First-principles data

a Ga vacancy with added H near the interface of amorphous SiO2 on β-Ga2O3(-201), 2.5 Å into the β-Ga2O3 from interface 1
functional: HSE
remark: one site in one model; includes a wider rearrangement of the stack; not checked against measurements
E$_{b}$(H) at constant q = +1 (vs. free H atom, E$_{b}$ > 0 means bound): 2.98 eV
E$_{b}$(H) at constant q = 0 (vs. free H atom, E$_{b}$ > 0 means bound): 4.55 eV
binding energy (positive if bound) relative to a free H atom (Fermi level at the VBM of β-Ga2O3): 4.39 eV
binding energy (positive if bound) relative to a free H atom (Fermi level at mid-gap of β-Ga2O3): 3.65 eV

O vacancy with added H near the interface of monoclinic HfO$_{2}$(001) on amorphous SiO$_{2}$, interface 2, 0.8 Å deep in the monoclinic HfO$_{2}$
functional: HISS
remark: one site in one model; the defect moves or rebonds away from this site; the passivant doesn't stay bonded at the defect; includes a wider rearrangement of the stack; not checked against measurements
E$_{b}$(H) at constant q = +2 (vs. free H atom, E$_{b}$ > 0 means bound): 1.47 eV

F on N's site with added H near the interface of Al2O3 on GaN(0001), 6.2 Å from the Al$_{2}$O$_{3}$/Ga-face GaN(0001) interface (interface 1), on the GaN side
functional: r²SCAN
remark: one site in one model; not checked against measurements
E$_{b}$(H) at constant q = +1 (vs. free H atom, E$_{b}$ > 0 means bound): 2.70 eV
H BE w.r.t. isolated atom (Fermi level at GaN VB maximum, positive = bound): 1.92 eV
energy gain on capture of a neutral H atom from vacuum (Fermi level at the centre of the GaN gap, positive if exothermic): 1.64 eV
E$_{b}$ vs. free H atom (E$_{F}$ = E$_{c}$ of GaN, > 0 if bound): 2.16 eV

N substituting for O, with H added, near the a-SiO$_{2}$/a-InGaZnO$_{4}$ interface, depth in a-InGaZnO$_{4}$ = 3.0 Å, relative to interface 1
functional: HISS
remark: one site in one model; includes a wider rearrangement of the stack; an unsure charge correction; its depth differs with its charge; the passivant doesn't stay bonded at the defect; not checked against measurements
E$_{b}$(H) at constant q = +3 (vs. free H atom, E$_{b}$ > 0 means bound): 2.85 eV

Al on Si's site with added H near the interface of nitrided SiO2 on the polar faces of 4H-SiC, 0.5 Å into 4H-SiC from interface 1, Si face (0001) of 4H-SiC against nitrided SiO$_{2}$
functional: HISS
remark: one site in one model; not checked against measurements
E$_{b}$(H) at constant q = -1 (vs. free H atom, E$_{b}$ > 0 means bound): 1.98 eV
binding energy with respect to free atomic hydrogen for a Fermi level at the 4H-SiC conduction-band edge (positive means favourable): 3.35 eV

O-deficient site (V_O) with added H close to the a-Al$_{2}$O$_{3}$/a-SiO$_{2}$ interface, depth in a-SiO$_{2}$ = 1.7 Å, relative to interface 1
functional: HISS
remark: one site in one model; not checked against measurements
E$_{b}$(H) at constant q = +1 (vs. free H atom, E$_{b}$ > 0 means bound): 4.25 eV
E$_{b}$(H) at constant q = 0 (vs. free H atom, E$_{b}$ > 0 means bound): 0.44 eV
H binding energy with E$_{F}$ at midgap of a-Al$_{2}$O$_{3}$ (free-atom reference, positive = bound): 3.83 eV
energy required to remove the H atom to a free atom, with the Fermi level at the CBM of amorphous Al$_{2}$O$_{3}$: 2.46 eV

Si dangling bond (backed by two Si and one O) with added H near the interface of SiO2 on Si(001) under 1.5% biaxial tension, 0.8 Å from interface 2 on the Si side
functional: HISS
remark: one site in one model; a lower structure may be missing; the same calculation in HSE06 missed its lab check
E$_{b}$(H) at constant q = 0 (vs. free H atom, E$_{b}$ > 0 means bound): 3.43 eV
binding energy E$_{b}$ with respect to a free H atom (E$_{F}$ at the Si VBM, E$_{b}$ > 0 if bound): 2.86 eV
hydrogen binding energy referenced to the free atom for a Fermi level in the middle of the silicon band gap (positive when bound): 3.43 eV
binding energy relative to an isolated H atom with the Fermi level at the Si conduction band minimum (positive = bound): 3.43 eV

O dangling bond (backed by one Si) with added H near the interface of SiO2 on Si0.5Ge0.5(001) strained to Si, depth in a-SiO$_{2}$ = 5.5 Å, relative to interface 1
functional: HSE
remark: one site in one model; a lower structure may be missing; this method missed its lab check
H BE w.r.t. isolated atom (Fermi level at Si$_{0.5}$Ge$_{0.5}$ VB maximum, positive = bound): 4.76 eV
energy gain on capture of a neutral H atom from vacuum (Fermi level at the centre of the Si$_{0.5}$Ge$_{0.5}$ gap, positive if exothermic): 4.39 eV
E$_{b}$ vs. free H atom (E$_{F}$ = E$_{c}$ of Si$_{0.5}$Ge$_{0.5}$, > 0 if bound): 4.03 eV

C substituting for O, with H added, near the a-HfO$_{2}$/a-In$_{2}$O$_{3}$ interface, depth in a-In$_{2}$O$_{3}$ = 2.3 Å, relative to interface 1
functional: HSE
remark: one site in one model; includes a wider rearrangement of the stack; not checked against measurements
E$_{b}$(H) at constant q = +4 (vs. free H atom, E$_{b}$ > 0 means bound): 1.72 eV

Si dangling bond with three N back-bonds plus an added H atom near the interface between Si$_{3}$N$_{4}$ and GaN(1-100), depth in a-Si$_{3}$N$_{4}$ = 5.0 Å, relative to interface 2
functional: HISS
remark: one site in one model; a lower structure may be missing; a form with H as a separate proton is probably lower; not checked against measurements
E$_{b}$(H) at constant q = 0 (vs. free H atom, E$_{b}$ > 0 means bound): 3.88 eV
H BE w.r.t. isolated atom (Fermi level at GaN VB maximum, positive = bound): 0.00 eV
energy gain on capture of a neutral H atom from vacuum (Fermi level at the centre of the GaN gap, positive if exothermic): 2.03 eV

Mg on Ga's site with added H near the interface of Si3N4 on the polar faces of Al0.25Ga0.75N, 3.1 Å into the Al0.25Ga0.75N from interface 1, the metal face, (0001), of Al0.25Ga0.75N against Si3N4
functional: HISS
remark: one site in one model; its depth differs with its charge; not checked against measurements
H BE w.r.t. isolated atom (Fermi level at Al$_{0.25}$Ga$_{0.75}$N VB maximum, positive = bound): 6.02 eV
energy gain on capture of a neutral H atom from vacuum (Fermi level at the centre of the Al$_{0.25}$Ga$_{0.75}$N gap, positive if exothermic): 3.72 eV
E$_{b}$ vs. free H atom (E$_{F}$ = E$_{c}$ of Al$_{0.25}$Ga$_{0.75}$N, > 0 if bound): 1.42 eV

an O vacancy with added H near the interface of Al2O3 on As-terminated In0.5Ga0.5As(001), 1.0 Å into the amorphous Al2O3 from interface 1, the upper As-terminated (001) face of In0.5Ga0.5As against Al2O3
functional: r²SCAN
remark: one site in one model; includes a wider rearrangement of the stack; not checked against measurements
E$_{b}$(H) at constant q = 0 (vs. free H atom, E$_{b}$ > 0 means bound): 0.95 eV
H BE w.r.t. isolated atom (Fermi level at In$_{0.5}$Ga$_{0.5}$As VB maximum, positive = bound): 1.62 eV
energy gain on capture of a neutral H atom from vacuum (Fermi level at the centre of the In$_{0.5}$Ga$_{0.5}$As gap, positive if exothermic): 1.53 eV
E$_{b}$ vs. free H atom (E$_{F}$ = E$_{c}$ of In$_{0.5}$Ga$_{0.5}$As, > 0 if bound): 1.43 eV

N substituting for O, with H added, near the a-Al$_{2}$O$_{3}$/a-InGa$_{3}$Zn$_{2}$O$_{8}$ interface, depth in a-InGa$_{3}$Zn$_{2}$O$_{8}$ = 0.2 Å, relative to interface 1
functional: r²SCAN
remark: one site in one model; includes a wider rearrangement of the stack; the passivant doesn't stay bonded at the defect; not checked against measurements
E$_{b}$(H) at constant q = +2 (vs. free H atom, E$_{b}$ > 0 means bound): 3.29 eV